{"compound": "Ag₃AuS₆", "space_group": "P1", "method": "GGA-PBEsol", "remark": "doubtful: two programs disagree under PBEsol", "formation energy [eV/atom]": 0.2}
{"compound": "Sr3Pd", "space_group": "P6322", "method": "r2SCAN+rVV10", "formation energy [eV/atom]": -0.3}
{"compound": "Re₃Ge", "space_group": "Pm3̄n", "method": "GGA-PBEsol", "formation energy [eV/atom]": 0.5}
{"compound": "Ni₆AlTe₂", "space_group": "I4mm", "method": "MS1", "remark": "doubtful: it includes the strain energy of another functional's geometry", "formation energy [eV/atom]": -0.3}
{"compound": "V₅Zn₂Al", "space_group": "I4/mmm", "method": "GGA-PBEsol", "formation energy [eV/atom]": -0.1}
{"compound": "Cs2CdSnTeSe3", "space_group": "Cmc21", "method": "GGA-PBEsol", "formation energy [eV/atom]": -0.8}
{"compound": "CdHgGe₂P₃As", "space_group": "P1", "method": "WC", "remark": "doubtful: it includes the strain energy of another functional's geometry", "formation energy [eV/atom]": 0.0}
{"compound": "Hf₆CuGa₂", "space_group": "P6̄2m", "method": "mBEEF", "formation energy [eV/atom]": -0.3}